{"formula": "BaNpO₄(OH)·H₂O", "sg": "P-1, #2", "xc": "DFT-r2SCAN", "m_e* (DOS) [m_0]": 41, "conduction band effective density of states N_c at 300 K [per cm³]": 6.5e+21, "E_CB2 − E_CB1 [eV]": 0.09, "hole effective mass [m_0]": 4.8, "hole density-of-states effective mass [m_0]": 4.5, "effective density of states in the valence band at 300 K [per cm³]": 2.4e+20}
{"formula": "Nd₃AgSiSe₇", "sg": "P6₃, #173", "xc": "r2SCAN+rVV10", "m_e* (DOS) [m_0]": 1.3, "conduction band effective density of states N_c at 300 K [per cm³]": 3.7e+19, "E_CB2 − E_CB1 [eV]": 0.49, "hole effective mass [m_0]": 1.0, "hole density-of-states effective mass [m_0]": 1.8, "effective density of states in the valence band at 300 K [per cm³]": 6e+19}
{"formula": "Bi4SnTe7", "sg": "P-3m1", "xc": "r2SCAN+rVV10", "m_e* (DOS) [m_0]": 0.27, "conduction band effective density of states N_c at 300 K [per cm³]": 3.5e+18, "E_CB2 − E_CB1 [eV]": 0.11, "hole effective mass [m_0]": 0.33, "hole density-of-states effective mass [m_0]": 0.50, "effective density of states in the valence band at 300 K [per cm³]": 9e+18}
{"formula": "MgBeSi₂As₄", "sg": "I-4, #82", "xc": "DFT-r2SCAN", "m_e* (DOS) [m_0]": 0.43, "conduction band effective density of states N_c at 300 K [per cm³]": 7.1e+18, "E_CB2 − E_CB1 [eV]": 0.50, "hole effective mass [m_0]": 0.53, "hole density-of-states effective mass [m_0]": 1.7, "effective density of states in the valence band at 300 K [per cm³]": 5.7e+19}
{"formula": "GaTaO4", "sg": "Pnc2", "xc": "DFT-r2SCAN", "m_e* (DOS) [m_0]": 1.9, "conduction band effective density of states N_c at 300 K [per cm³]": 6.4e+19, "E_CB2 − E_CB1 [eV]": 0.36, "hole effective mass [m_0]": 2.3, "hole density-of-states effective mass [m_0]": 5.7, "effective density of states in the valence band at 300 K [per cm³]": 3.4e+20}
{"formula": "MgNbMoO₆", "sg": "P4₂nm, #102", "xc": "r2SCAN+U", "m_e* (DOS) [m_0]": 3.1, "conduction band effective density of states N_c at 300 K [per cm³]": 1.3e+20, "gap to the next-higher conduction band in the same spin channel [eV]": 0.25, "E_CBM(opposite spin) − E_CBM [eV]": 0.45, "hole effective mass [m_0]": 3.5, "hole density-of-states effective mass [m_0]": 3.1}
{"formula": "Sr₄Sn₄O₁₁", "sg": "Pm, #6", "xc": "DFT-r2SCAN", "m_e* (DOS) [m_0]": 0.39, "conduction band effective density of states N_c at 300 K [per cm³]": 6.1e+18, "E_CB2 − E_CB1 [eV]": 2.77, "hole effective mass [m_0]": 1.2, "hole density-of-states effective mass [m_0]": 1.4, "effective density of states in the valence band at 300 K [per cm³]": 4e+19}
{"formula": "SnGeOF₂", "sg": "C2/m, #12", "xc": "r2SCAN+rVV10", "m_e* (DOS) [m_0]": 2.5, "conduction band effective density of states N_c at 300 K [per cm³]": 1e+20, "E_CB2 − E_CB1 [eV]": 0.25, "hole effective mass [m_0]": 1.5, "hole density-of-states effective mass [m_0]": 3.1, "effective density of states in the valence band at 300 K [per cm³]": 1.4e+20}
{"formula": "RuNb3(PO4)6", "sg": "R3", "xc": "DFT-r2SCAN", "m_e* (DOS) [m_0]": 7.5, "conduction band effective density of states N_c at 300 K [per cm³]": 5.2e+20, "gap to the next-higher conduction band in the same spin channel [eV]": 0.15, "E_CBM(opposite spin) − E_CBM [eV]": 0.18, "hole density-of-states effective mass [m_0]": 15, "effective density of states in the valence band at 300 K [per cm³]": 1.5e+21}
{"formula": "Al₂TeSe₄", "sg": "I4/m, #87", "xc": "r2SCAN+rVV10", "m_e* (DOS) [m_0]": 2.8, "conduction band effective density of states N_c at 300 K [per cm³]": 1.2e+20, "E_CB2 − E_CB1 [eV]": 0.00, "hole effective mass [m_0]": 0.98, "hole density-of-states effective mass [m_0]": 1.5, "effective density of states in the valence band at 300 K [per cm³]": 4.7e+19}
{"formula": "BiCrWO₆", "sg": "P4₂nm, #102", "xc": "r2SCAN+U", "m_e* (DOS) [m_0]": 9.8, "conduction band effective density of states N_c at 300 K [per cm³]": 7.7e+20, "gap to the next-higher conduction band in the same spin channel [eV]": 0.00, "hole effective mass [m_0]": 2.4, "hole density-of-states effective mass [m_0]": 9.3, "effective density of states in the valence band at 300 K [per cm³]": 7.1e+20}
{"formula": "C8H10BaN4O8", "sg": "P-1", "xc": "r2SCAN+rVV10", "m_e* (DOS) [m_0]": 2.5, "conduction band effective density of states N_c at 300 K [per cm³]": 9.8e+19, "E_CB2 − E_CB1 [eV]": 0.18, "hole effective mass [m_0]": 22, "hole density-of-states effective mass [m_0]": 17, "effective density of states in the valence band at 300 K [per cm³]": 1.7e+21}
{"formula": "CuC₂O₄·3H₂O", "sg": "Pcca, #54", "xc": "r2SCAN+rVV10", "m_e* (DOS) [m_0]": 22, "conduction band effective density of states N_c at 300 K [per cm³]": 2.6e+21, "gap to the next-higher conduction band in the same spin channel [eV]": 0.00, "hole effective mass [m_0]": 46, "hole density-of-states effective mass [m_0]": 23, "effective density of states in the valence band at 300 K [per cm³]": 2.7e+21}
{"formula": "RaCdOTe", "sg": "P6₃mc, #186", "xc": "r2SCAN+rVV10", "m_e* (DOS) [m_0]": 0.19, "conduction band effective density of states N_c at 300 K [per cm³]": 2.2e+18, "E_CB2 − E_CB1 [eV]": 0.54, "hole effective mass [m_0]": 0.83, "hole density-of-states effective mass [m_0]": 1.6, "effective density of states in the valence band at 300 K [per cm³]": 5.1e+19}
{"formula": "scheelite thulium orthovanadate", "xc": "DFT-r2SCAN", "m_e* (DOS) [m_0]": 3.0, "conduction band effective density of states N_c at 300 K [per cm³]": 1.3e+20, "E_CB2 − E_CB1 [eV]": 0.06, "hole effective mass [m_0]": 2.9, "hole density-of-states effective mass [m_0]": 5.9, "effective density of states in the valence band at 300 K [per cm³]": 3.6e+20}
{"formula": "SrMgSi", "sg": "P6₃/mmc, #194", "xc": "DFT-r2SCAN", "m_e* (DOS) [m_0]": 0.81, "conduction band effective density of states N_c at 300 K [per cm³]": 1.8e+19, "E_CB2 − E_CB1 [eV]": 0.48, "hole effective mass [m_0]": 0.19, "hole density-of-states effective mass [m_0]": 0.47, "effective density of states in the valence band at 300 K [per cm³]": 8e+18}
{"formula": "Al₂MoO₆", "sg": "P4₂/mnm, #136", "xc": "DFT-r2SCAN", "m_e* (DOS) [m_0]": 1.3, "conduction band effective density of states N_c at 300 K [per cm³]": 3.6e+19, "E_CB2 − E_CB1 [eV]": 0.85, "hole effective mass [m_0]": 1.7, "hole density-of-states effective mass [m_0]": 1.7, "effective density of states in the valence band at 300 K [per cm³]": 5.8e+19}
{"formula": "Na₂Mg₂BiP", "sg": "P4mm, #99", "xc": "DFT-r2SCAN", "m_e* (DOS) [m_0]": 0.18, "conduction band effective density of states N_c at 300 K [per cm³]": 2e+18, "E_CB2 − E_CB1 [eV]": 0.92, "hole effective mass [m_0]": 0.45, "hole density-of-states effective mass [m_0]": 5.2, "effective density of states in the valence band at 300 K [per cm³]": 3e+20}
{"formula": "Rb₂CaCdAs₂", "sg": "P-4m2, #115", "xc": "r2SCAN+rVV10", "m_e* (DOS) [m_0]": 0.15, "conduction band effective density of states N_c at 300 K [per cm³]": 1.4e+18, "E_CB2 − E_CB1 [eV]": 1.33, "hole effective mass [m_0]": 1.1, "hole density-of-states effective mass [m_0]": 2.7, "effective density of states in the valence band at 300 K [per cm³]": 1.1e+20}
{"formula": "ZnS (zinc(II) sulfide)", "sg": "P3m1, #156", "xc": "DFT-r2SCAN", "m_e* (DOS) [m_0]": 0.20, "conduction band effective density of states N_c at 300 K [per cm³]": 2.3e+18, "E_CB2 − E_CB1 [eV]": 0.47, "hole effective mass [m_0]": 1.2, "hole density-of-states effective mass [m_0]": 1.8, "effective density of states in the valence band at 300 K [per cm³]": 6e+19, "experiment": "ZnS (phase not stated): hole mass = 0.58 m_e"}
{"formula": "Tl₅CmS₄", "sg": "C2/m, #12", "xc": "r2SCAN+rVV10", "m_e* (DOS) [m_0]": 1.3, "conduction band effective density of states N_c at 300 K [per cm³]": 3.8e+19, "gap to the next-higher conduction band in the same spin channel [eV]": 0.81, "hole effective mass [m_0]": 0.44, "hole density-of-states effective mass [m_0]": 0.50, "effective density of states in the valence band at 300 K [per cm³]": 8.9e+18}
{"formula": "Y₃CuGeS₇", "sg": "P6₃, #173", "xc": "DFT-r2SCAN", "m_e* (DOS) [m_0]": 1.3, "conduction band effective density of states N_c at 300 K [per cm³]": 3.7e+19, "E_CB2 − E_CB1 [eV]": 0.37, "hole effective mass [m_0]": 1.3, "hole density-of-states effective mass [m_0]": 2.1, "effective density of states in the valence band at 300 K [per cm³]": 7.7e+19}
{"formula": "In₃UI₂Cl₆", "sg": "C2/m, #12", "xc": "r2SCAN+U", "m_e* (DOS) [m_0]": 1.9, "conduction band effective density of states N_c at 300 K [per cm³]": 6.6e+19, "gap to the next-higher conduction band in the same spin channel [eV]": 0.26, "hole density-of-states effective mass [m_0]": 17, "effective density of states in the valence band at 300 K [per cm³]": 1.8e+21, "energy offset ΔE to the next same-spin valence band [eV]": 0.00}
{"formula": "La2InAlO6", "sg": "P21/c", "xc": "DFT-r2SCAN", "m_e* (DOS) [m_0]": 0.66, "conduction band effective density of states N_c at 300 K [per cm³]": 1.3e+19, "E_CB2 − E_CB1 [eV]": 0.36, "hole effective mass [m_0]": 2.7, "hole density-of-states effective mass [m_0]": 2.7, "effective density of states in the valence band at 300 K [per cm³]": 1.1e+20}